monoclinic HfO2 in P21/c, vanadium (V, which isn't a vacancy) on Hf's site, net spin 1 μB at charge 0 and 2 μB at charge -1 / r2SCAN (remark: the host also self-traps holes; from an extrapolated curve; such barriers missed their lab check, and real ones can be far lower) / classical barrier to hole trapping by the defect in charge state -1, from configuration-coordinate curves 0.39 eV
quartz (silica) in P3221, Nb_Si center, total spin moment of 1 μB in the 0 charge state and 2 μB in the -1 charge state / HSE06 (remark: such barriers missed their lab check, and real ones can be far lower) / E_b,n (classical, CC diagram, q = 0 before capture) 0.01 eV / E_b (Marcus), electron capture, q = 0 0.01 eV